Relaxed structures from a DFT study of interstitial O near the interface of Al2O3 on GaN(0001)

They can include metastable forms and reference structures, such as a clean host or a free molecule. Learned potentials proposed many of the starting structures, and made any amorphous part.

A periodic cell (Al104Ga150H8N150O159, charge -1, net moment 1 μB), relaxed in HSE06:
571
Lattice="11.037 11.47 0 -11.92 11.47 0 -0.3313 -0.3754 23.6772" pbc="T T T"
N 2.538 4.008 0.048
N -3.619 5.495 0.04
N 0.788 10.087 0.046
N -6.319 14.722 0.005
N 0.355 21.571 0.029
N -0.521 4.779 0.105
N 8.293 13.927 0.115
N 2.08 15.481 0.082
N -4.042 16.973 0.095
N 0.338 1.692 0.19
N 4.735 6.283 0.216
N -4.517 8.557 0.151
N 6.961 8.558 0.17
N -7.571 9.375 0.179
N 3.894 9.372 0.189
N -5.377 11.647 0.241
N 6.091 11.644 0.241
N -0.108 13.163 0.207
N -3.171 13.924 0.153
N -0.951 16.268 0.167
N 4.306 17.741 0.167
N 1.679 7.066 0.261
N -1.438 7.829 0.293
N -2.325 10.889 0.285
N 9.156 10.896 0.279
N 1.246 18.542 0.259
N -1.868 19.311 0.3
Ga -8.93 10.644 0.723
Ga 2.539 10.631 0.746
Ga -6.752 12.966 0.672
Ga 4.71 12.954 0.672
Ga -9.758 13.676 0.685
Ga 1.714 13.67 0.707
Ga -4.557 15.211 0.702
Ga 6.906 15.208 0.671
Ga 3.867 15.943 0.747
Ga -1.005 3.01 0.762
Ga 1.229 5.239 0.782
Ga -1.899 5.996 0.791
Ga -4.923 6.752 0.766
Ga 3.47 7.588 0.837
Ga 0.336 8.356 0.837
Ga -5.809 9.834 0.823
Ga 5.66 9.828 0.83
Ga -0.516 11.339 0.802
Ga -1.441 14.488 0.794
Ga -7.606 15.946 0.756
Ga 0.795 16.724 0.82
Ga -2.332 17.487 0.831
Ga -5.365 18.224 0.789
Ga 3.043 19.054 0.814
Ga -0.094 19.841 0.83
Ga -0.954 22.813 0.792
Ga -2.795 9.084 0.883
Ga 8.685 9.089 0.884
Ga -3.617 12.199 0.867
Ga 7.854 12.2 0.85
N 2.113 2.208 2.662
N -0.978 2.975 2.716
N 4.304 4.493 2.722
N 1.228 5.264 2.732
N -1.866 6.014 2.746
N -4.948 6.79 2.729
N 6.53 6.791 2.75
N -8.936 10.631 2.695
N 2.536 10.626 2.714
N -0.526 11.377 2.746
N 10.953 11.379 2.736
N -6.733 12.916 2.667
N 4.74 12.915 2.667
N 1.67 13.677 2.68
N -1.414 14.448 2.743
N -4.521 15.202 2.7
N 6.951 15.201 2.673
N 3.865 15.965 2.713
N 3.43 7.571 2.772
N 0.35 8.332 2.773
N -2.756 9.092 2.808
N 8.723 9.096 2.81
N -5.829 9.858 2.761
N 5.643 9.858 2.769
N -3.63 12.162 2.792
N 7.844 12.164 2.778
N 0.793 16.74 2.759
N -2.302 17.494 2.777
N 2.998 19.04 2.753
N -0.084 19.809 2.768
Ga -8.487 12.413 3.336
Ga 2.988 12.409 3.346
Ga -6.281 14.689 3.337
Ga 5.196 14.688 3.33
Ga 0.355 1.702 3.35
Ga 2.547 3.98 3.358
Ga -0.536 4.751 3.379
Ga -3.638 5.5 3.355
Ga 4.759 6.278 3.362
Ga 1.668 7.043 3.395
Ga -1.423 7.802 3.389
Ga -4.523 8.57 3.403
Ga 6.955 8.573 3.409
Ga -7.61 9.365 3.365
Ga 3.865 9.363 3.381
Ga 0.793 10.113 3.406
Ga -2.299 10.883 3.405
Ga 9.179 10.888 3.396
Ga -5.413 11.658 3.37
Ga 6.063 11.658 3.368
Ga -0.086 13.169 3.367
Ga -3.191 13.956 3.383
Ga 8.283 13.957 3.365
Ga 2.11 15.449 3.367
Ga -0.973 16.226 3.4
Ga -4.078 16.975 3.373
Ga 4.321 17.747 3.354
Ga 1.235 18.523 3.396
Ga -1.858 19.283 3.396
Ga 0.357 21.59 3.395
N 0.346 1.692 5.31
N 2.537 3.983 5.319
N -0.536 4.748 5.335
N -3.631 5.516 5.309
N 4.756 6.291 5.317
N 1.661 7.04 5.344
N -1.418 7.805 5.34
N -4.513 8.586 5.347
N -7.612 9.357 5.318
N 3.864 9.357 5.332
N 9.183 10.881 5.343
N -5.403 11.651 5.319
N 6.075 11.651 5.319
N -8.497 12.407 5.298
N 2.981 12.405 5.306
N -0.093 13.16 5.324
N -3.179 13.938 5.338
N 8.297 13.94 5.322
N -6.278 14.695 5.299
N 5.2 14.694 5.293
N 2.099 15.452 5.324
N -4.072 16.988 5.324
N 4.318 17.76 5.31
N 1.224 18.514 5.343
N -1.857 19.281 5.345
N 0.343 21.578 5.339
N 6.965 8.588 5.351
N 0.783 10.103 5.351
N -2.293 10.878 5.352
N -0.975 16.219 5.351
Ga 4.313 4.5 5.926
Ga -4.948 6.794 5.949
Ga -8.045 7.568 5.95
Ga -6.735 12.917 5.946
Ga 4.743 12.917 5.949
Ga 6.964 15.207 5.948
Ga 3.874 15.97 5.926
Ga -0.09 -0.085 5.987
Ga 2.102 2.2 5.968
Ga -0.971 2.962 5.971
Ga 1.222 5.259 5.988
Ga -1.869 6.021 5.963
Ga 6.527 6.796 5.956
Ga 3.429 7.566 5.956
Ga 0.343 8.318 5.991
Ga -2.734 9.089 5.977
Ga 8.743 9.092 5.976
Ga -5.845 9.868 5.958
Ga 5.633 9.868 5.963
Ga -8.934 10.629 5.968
Ga 2.543 10.628 5.981
Ga -0.529 11.384 5.999
Ga -3.632 12.148 5.966
Ga 7.847 12.15 5.96
Ga 1.662 13.67 5.979
Ga -1.409 14.431 5.984
Ga -4.515 15.208 5.956
Ga 0.786 16.731 5.99
Ga -2.308 17.496 5.971
Ga -0.096 19.793 5.986
N 2.092 2.197 7.929
N -0.963 2.951 7.931
N -4.067 3.739 7.898
N 4.31 4.511 7.87
N -1.873 6.018 7.913
N -4.938 6.812 7.894
N 6.535 6.812 7.899
N -8.052 7.571 7.898
N 3.424 7.572 7.906
N 0.346 8.309 7.945
N -2.716 9.087 7.927
N -5.849 9.879 7.905
N 5.629 9.877 7.909
N -8.947 10.624 7.914
N 2.53 10.626 7.929
N -12 11.369 7.942
N -3.629 12.134 7.918
N 7.851 12.136 7.912
N -6.746 12.919 7.892
N 4.731 12.919 7.895
N 1.653 13.668 7.939
N -1.399 14.418 7.942
N -4.509 15.208 7.905
N 3.87 15.98 7.87
N -2.313 17.491 7.919
N -0.095 19.781 7.937
N -3.161 20.557 7.923
N 1.214 5.259 7.959
N -0.517 11.372 7.954
N 0.777 16.729 7.958
Ga -2.744 2.45 8.534
Ga 2.569 3.977 8.537
Ga -6.71 6.298 8.489
Ga 4.764 6.297 8.498
Ga -4.503 8.615 8.518
Ga 6.975 8.612 8.525
Ga -7.617 9.361 8.537
Ga 3.862 9.361 8.547
Ga -3.182 13.92 8.536
Ga -6.29 14.703 8.503
Ga 5.191 14.703 8.5
Ga 2.128 15.446 8.544
Ga 0.341 1.664 8.617
Ga -0.577 4.745 8.575
Ga -3.636 5.526 8.557
Ga 1.677 7.054 8.582
Ga -1.415 7.784 8.587
Ga -10.69 10.082 8.606
Ga 0.788 10.08 8.62
Ga -2.285 10.876 8.583
Ga 9.189 10.87 8.582
Ga -5.412 11.67 8.555
Ga 6.069 11.668 8.55
Ga -8.499 12.396 8.57
Ga 2.978 12.399 8.586
Ga -0.093 13.136 8.637
Ga -1.015 16.216 8.577
Ga -4.079 16.999 8.557
Ga 1.235 18.524 8.572
Ga -1.856 19.261 8.586
N -6.695 6.317 10.412
N 4.775 6.314 10.422
N -6.294 14.723 10.428
N 5.187 14.725 10.424
N -2.741 2.454 10.47
N 2.599 3.972 10.496
N -0.606 4.741 10.547
N -3.664 5.532 10.519
N -1.411 7.749 10.539
N -4.493 8.668 10.45
N 6.981 8.659 10.455
N -7.628 9.371 10.476
N 3.85 9.375 10.487
N -2.261 10.882 10.53
N 9.208 10.868 10.528
N -5.439 11.717 10.503
N 6.046 11.714 10.492
N -8.524 12.388 10.521
N 2.954 12.396 10.54
N -3.177 13.922 10.467
N 2.157 15.445 10.504
N -1.041 16.21 10.546
N -4.107 17.006 10.514
N -1.849 19.229 10.534
N 0.332 1.627 10.607
N 1.703 7.026 10.567
N -10.677 10.017 10.566
N 0.799 10.013 10.583
N -0.096 13.1 10.633
N 1.257 18.497 10.552
Ga -4.09 3.717 11.045
Ga 1.222 5.211 11
Ga -4.526 15.19 11.033
Ga 0.781 16.686 11.004
Ga -1.007 2.926 11.136
Ga 4.373 4.552 11.081
Ga -4.966 6.87 11.072
Ga 6.507 6.866 11.082
Ga -7.99 7.583 11.083
Ga 3.496 7.589 11.107
Ga -2.707 9.105 11.098
Ga 8.76 9.092 11.125
Ga -5.854 9.922 11.069
Ga 5.631 9.921 11.07
Ga -1.447 14.398 11.146
Ga 3.932 16.025 11.069
Ga 2.113 2.203 11.164
Ga -8.944 10.609 11.2
Ga 2.534 10.613 11.214
Ga -3.642 12.144 11.165
Ga 7.838 12.137 11.164
Ga -6.783 12.989 11.159
Ga 4.71 12.986 11.153
Ga 1.68 13.684 11.212
Ga -0.102 19.707 11.248
Ga -1.944 6.018 11.278
Ga 0.337 8.229 11.257
Ga -11.998 11.258 11.286
Ga -0.51 11.264 11.31
Ga -2.377 17.494 11.259
H -3.612 12.099 12.704
H 7.875 12.104 12.701
O 1.085 5.011 12.826
O -4.887 7.388 12.835
O 6.547 7.359 12.85
O -4.607 14.825 12.843
O 0.655 16.51 12.835
O -7.596 7.497 12.883
O 3.91 7.533 12.907
O -2.4 8.952 12.924
O -6.172 9.993 12.881
O 5.346 10.025 12.881
O -7.168 13.414 12.93
O 4.377 13.376 12.929
O 6.865 14.844 12.866
O -7.151 16.24 12.936
O 4.306 16.235 12.92
O -2.899 20.372 12.948
O 1.831 2.423 12.994
O 1.393 13.947 13.048
O -1.083 3.006 13.074
O -2.435 6.131 13.14
O -0.245 10.693 13.105
O -8.94 10.831 13.082
O 2.545 10.842 13.094
O -1.532 14.474 13.074
O -2.836 17.598 13.096
O -0.2 19.328 13.145
O -0.712 22.149 13.076
O 0.225 7.83 13.155
Al -3.332 7.667 13.676
Al -6.312 14.758 13.735
Al 5.145 14.764 13.739
Al -3.837 19.056 13.724
Al 0.531 3.56 13.77
Al -6.186 8.379 13.806
Al 0.052 15.074 13.795
Al -2.76 2.922 13.874
Al 4.091 6.101 13.923
Al 0.858 6.364 13.93
Al 5.319 8.421 13.856
Al 4.165 10.942 13.921
Al -3.218 14.359 13.89
Al 3.579 17.536 13.922
Al 0.399 17.86 13.936
Al -7.344 10.887 13.96
Al -0.909 9.188 14.083
Al -1.392 20.644 14.067
Al -10.381 11.12 14.291
Al 1.126 11.096 14.338
Al -9.043 13.81 14.442
Al 2.36 13.866 14.551
O 2.462 6.173 14.716
O -3.254 12.778 14.739
O 8.19 12.818 14.724
O -0.26 5.247 14.847
O -0.706 16.704 14.835
O 1.982 17.681 14.773
Al -2.114 5.743 14.927
O -4.522 8.625 14.853
O 6.945 8.616 14.869
Al -2.533 17.21 14.862
O -6.388 6.853 15.049
O -7.239 9.407 14.978
O 4.24 9.474 14.953
O -6.389 11.94 15.003
O 5.081 11.973 15.018
O -7.774 14.959 14.997
O 3.656 15.049 14.999
O 0.407 0.792 15.147
O -1.864 7.626 15.111
O -2.184 19.113 15.081
O -2.525 4.041 15.165
O 5.059 6.856 15.164
O 0.687 9.558 15.236
O -2.045 10.237 15.219
O 9.431 10.284 15.194
O -8.86 12.184 15.201
O -0.024 12.213 15.213
O 2.596 12.214 15.218
O -5.191 14.433 15.158
O 6.194 14.472 15.221
O -2.894 15.488 15.163
O 0.27 21.103 15.236
O 1.41 3.116 15.296
Al 9.695 12.012 15.344
Al -1.779 11.959 15.387
O 0.881 14.594 15.364
O -4.34 17.474 15.365
Al -4.893 12.637 15.577
Al 6.574 12.668 15.584
O -3.939 5.964 15.698
Al -3.528 9.643 15.937
Al 7.943 9.671 15.897
Al -4.991 7.33 16.128
Al -4.426 15.747 16.193
Al -4.025 4.24 16.282
Al 6.563 7.268 16.269
Al 2.524 6.547 16.439
O 7.242 11.123 16.53
Al -7.432 12.319 16.508
Al 4.052 12.342 16.5
Al 1.944 17.958 16.526
Al 0.64 2.024 16.602
Al -0.074 5.186 16.643
Al 4.091 9.249 16.644
O -4.221 11.102 16.555
Al 0.16 13.434 16.65
Al -7.426 9.149 16.666
Al -7.667 15.386 16.705
Al 3.896 15.438 16.727
Al -0.655 16.537 16.657
O -1.168 1.594 16.752
O 0.793 6.712 16.759
O 2.67 8.243 16.829
O -1.615 12.919 16.85
O -8.918 8.218 16.855
Al 0.945 8.888 16.864
O -2.234 17.329 16.925
O 0.281 17.94 16.936
Al 0.544 20.625 16.9
O -1.696 5.837 16.964
Al -1.917 7.61 17.048
O 8.054 8.349 17.045
Al -2.254 19.117 16.971
O -3.548 8.292 17.095
O -5.781 12.91 17.182
O 5.71 12.936 17.205
O -6.026 15.868 17.226
O 5.373 8.271 17.344
O 3.361 13.85 17.285
O 3.19 5.214 17.381
O -6.175 8.042 17.351
O -0.762 8.887 17.448
O -8.124 13.818 17.372
O 5.471 15.992 17.374
O 2.784 16.691 17.417
O -1.123 20.396 17.448
O 0.178 3.677 17.483
O -7.505 10.748 17.454
O 3.956 10.815 17.479
O -0.484 15.017 17.508
O -3.459 15.322 17.728
O -2.971 3.84 17.761
O -5.057 17.694 17.84
Al -1.983 2.442 18.02
Al -2.384 13.973 18.02
Al 6.679 11.824 18.058
Al -4.78 11.852 18.068
O -10.537 12.826 18.076
O 1.08 12.859 18.116
O 1.512 9.79 18.455
O -9.908 9.881 18.491
Al -2.407 5.345 18.711
O 8.045 12.627 18.735
Al -3.009 16.912 18.654
O -3.438 12.676 18.755
O -1.818 7.171 19.013
Al 5.112 7.699 18.991
Al 2.79 13.78 18.953
Al -5.92 16.274 19.039
O -2.246 18.747 18.998
Al -6.418 7.68 19.071
Al -1.191 9.354 19.113
Al -8.405 13.872 19.133
Al -1.685 20.749 19.126
O -5.577 10.804 19.24
Al 1.097 11.415 19.176
Al -10.415 11.477 19.188
Al 5.432 16.103 19.202
Al 0.359 3.446 19.329
Al -7.402 10.654 19.344
O 5.892 10.815 19.264
O -0.636 11.058 19.301
O 1.653 15.158 19.35
O -0.931 2.216 19.446
O 2.213 3.667 19.407
Al 2.937 5.352 19.379
O -6.839 6.015 19.43
O 4.629 6.046 19.378
O 1.636 6.639 19.425
O -7.741 8.814 19.427
O 3.747 8.812 19.448
O -2.792 10.133 19.381
O 8.661 10.132 19.391
Al 4.079 10.65 19.369
Al -0.186 14.997 19.391
O -1.271 16.472 19.39
Al 2.474 16.79 19.378
O -1.09 22.47 19.35
O -0.761 4.939 19.463
O -1.385 13.702 19.505
O 1.224 18.117 19.47
O -8.507 12.106 19.593
O 2.922 12.064 19.61
O -3.952 5.183 19.711
Al 1.937 8.44 19.65
Al -2.067 12.009 19.681
Al 9.414 11.97 19.68
O 4.329 14.75 19.675
O -6.959 14.857 19.677
Al 1.485 19.921 19.652
Al -0.227 6.663 19.831
Al -0.672 18.138 19.799
O -4.993 8.112 19.94
Al -4.371 9.702 19.867
Al 7.089 9.707 19.894
O -4.331 16.531 19.875
O 6.477 8.116 19.972
O 0.081 8.495 20.09
O -0.335 19.974 20.084
O -10.328 11.217 21.129
O 1.126 11.163 21.136
O 0.547 3.602 21.289
O 3.041 5.187 21.312
O -7.499 10.627 21.31
O 3.959 10.628 21.334
O 6.278 13.577 21.347
O 0.078 15.136 21.313
O 2.6 16.605 21.306
O -2.59 12.106 21.424
O 8.87 12.115 21.411
O -5.166 13.563 21.407
O 2.022 8.63 21.473
O -9.446 8.669 21.469
O -8.452 13.794 21.476
Al 4.775 14.416 21.546
O 5.354 16.243 21.536
O -2.521 3.85 21.583
Al -3.884 5.124 21.647
O -0.71 6.309 21.564
O -4.242 9.763 21.639
Al -8.735 11.945 21.647
O 2.937 13.754 21.557
Al -6.608 14.494 21.566
O -1.153 17.787 21.556
O -3.47 6.918 21.728
O -6.655 7.646 21.745
O 7.226 9.77 21.662
Al 2.698 11.923 21.672
O -2.927 15.306 21.687
O -6.121 16.288 21.682
Al -4.314 16.58 21.715
O -1.898 20.735 21.749
Al 0.03 21.083 21.746
Al 2.253 3.663 21.818
O 4.824 7.652 21.785
O -1.458 9.258 21.762
Al 0.467 9.58 21.773
O -3.908 18.393 21.76
Al -0.865 4.5 21.884
Al -4.853 8.074 21.886
Al 6.622 8.068 21.901
Al -3.551 13.607 21.943
Al 7.889 13.608 21.907
Al 1.779 15.12 21.864
Al 4.468 5.92 22.034
Al -7.819 9.013 21.998
Al 3.651 9.002 22.001
Al -1.315 16.005 21.967
Al 4.031 17.369 21.98
Al -1.862 7.521 22.145
Al -2.716 10.479 22.14
Al 8.76 10.482 22.134
Al -2.299 18.997 22.149
H -0.014 1.297 22.848
H 1.355 6.728 22.92
H -5.664 11.248 22.9
H 5.796 11.231 22.899
H -0.47 12.769 22.866
H 0.907 18.186 22.918
N -8.817 12.003 23.629
N 2.64 11.985 23.657
N 4.81 14.336 23.654
